monoclinic C<sub>7</sub>H<sub>10</sub>O<sub>6</sub> (space group P2<sub>1</sub>, #4) / r2SCAN+rVV10 shifted to the HSE06 gap / E<sub>onset</sub> (direct absorption, α = 1/μm) 6.50 eV / calculated absorption onset energy minus bandgap 0.21 eV / E<sub>onset</sub> (direct absorption, α = 10/μm) 7.37 eV / direct optical absorption coefficient α at λ = 589 nm 0.00 per μm / ideal solar cell efficiency for a 0.5 μm thick absorber with direct absorption only 0.0 %
C6H15F4NS (space group P-1) / r2SCAN+rVV10 shifted to the HSE06 gap / E<sub>onset</sub> (direct absorption, α = 1/μm) 5.29 eV / calculated absorption onset energy minus bandgap 0.04 eV / E<sub>onset</sub> (direct absorption, α = 10/μm) 5.29 eV / direct optical absorption coefficient α at λ = 589 nm 0.00 per μm / ideal solar cell efficiency for a 0.5 μm thick absorber with direct absorption only 0.0 %
rhombohedral LiSr<sub>3</sub>SbO<sub>6</sub> (space group R-3c, #167) / r2SCAN shifted to the HSE06 gap / E<sub>onset</sub> (direct absorption, α = 1/μm) 5.57 eV / calculated absorption onset energy minus bandgap 0.51 eV / E<sub>onset</sub> (direct absorption, α = 10/μm) 6.22 eV / direct optical absorption coefficient α at λ = 589 nm 0.00 per μm / ideal solar cell efficiency for a 0.5 μm thick absorber with direct absorption only 0.0 %
tetragonal Ba<sub>3</sub>Y<sub>2</sub>O<sub>6</sub> (space group I4/mmm, #139) / r2SCAN shifted to the HSE06 gap / E<sub>onset</sub> (direct absorption, α = 1/μm) 4.66 eV / calculated absorption onset energy minus bandgap 0.67 eV / E<sub>onset</sub> (direct absorption, α = 10/μm) 5.41 eV / direct optical absorption coefficient α at λ = 589 nm 0.00 per μm / ideal solar cell efficiency for a 0.5 μm thick absorber with direct absorption only 0.0 %